Computed values

Ga3InAl2As2Sb4 (#5) | HSE12s (remark: doubtful: the cell and its end members may not have kept one structure) | energy relative to the composition-weighted average of In3Ga3As2Sb4 and Al3Ga3As2Sb4 in their C222 forms 7.270 meV per atom